formula  space group  system  method  calculated E_g(surface) [eV]
(100) InSe surface  Pnnm  terminated by Se over In and Se  r²SCAN+rVV10  0.68
(10-10) HgRb6Se4 surface  P6_3mc  terminated by Rb over 2 Rb  r²SCAN+rVV10  1.63
KHTeOF4  P21  (10-1) surface, ending in half a plane of F over half a plane of F and Te  DFT-r2SCAN  5.59
(100) F2KO2P surface  Pnma  terminated by a half-occupied layer of F over PO2, F, K, a half-occupied layer of F and K  DFT-r2SCAN  5.29
(10-1) F7SrTa surface  P2_1/m  terminated by F over 2 F, F, Ta, Sr and 2 F  DFT-r2SCAN  5.75
(010) CaO6Sr2Te surface  P2_1/c  terminated by O over O and SrO  DFT-r2SCAN  1.66
(10-14) F6FeGa surface  R-3  terminated by 2 F over FeGaF2  r²SCAN+U  2.86
(130) Ba2Nb2O7 surface  Cmc2_1  terminated by O over O and Ba  DFT-r2SCAN  2.79
C7H9Cl4Hg2NO  P-1  (100) surface, ending in H2Cl over CCl, H, C, C, N and Hg2C3H3  r²SCAN+rVV10  2.98
(110) GeMg2N4Sn surface  Pmn2_1  terminated by SnN over Mg  DFT-r2SCAN  1.02
La2MnVO6  P21/c  (10-1) surface, ending in O over O and O  r²SCAN+U  0.71
SnP2O7  P-1  (1-10) surface, ending in O over O and PO  DFT-r2SCAN  3.24
Sr2Sn  Pnma  (001) surface, ending in Sr over Sn  DFT-r2SCAN  0.33
(10-10) Al4Cr2O9 surface  P-3c1  terminated by O over Al2O2  r²SCAN+U  2.35
(001) BaCuO7P2 surface  P-1  terminated by BaO over PO2  DFT-r2SCAN  1.51
(010) BaCl4Zn surface  Pbcn  terminated by 2 Cl over Zn  r²SCAN+rVV10  5.37
diamond cubic Si  Fd-3m  (100) surface, ending in Si over Si  DFT-r2SCAN  0.27
BiMg2VO6  Cmcm  (110) surface, ending in MgO over 2 O  DFT-r2SCAN  3.60
(210) In2MgO4 surface  P4_122  terminated by a half-occupied layer of Mg2O4 over MgIn3O4  DFT-r2SCAN  1.46
(11-1) F2O2Sr2 surface  C2/m  terminated by F over O  DFT-r2SCAN  3.32
(112) Fe2O14P4Sr surface  P-1  terminated by O over a half-occupied layer of O and O  r²SCAN+U  1.35
(11-20) GeSn3Te4 surface  R3m  terminated by a half-occupied layer of Sn2Te2 over SnGeTe2  r²SCAN+rVV10  0.24
(101) tetragonal F2Mg surface  -  terminated by F over Mg  DFT-r2SCAN  7.11
MgHg2CdTe4  I-42m  (001) surface, ending in half a plane of Hg over 2 Te  r²SCAN+rVV10  0.72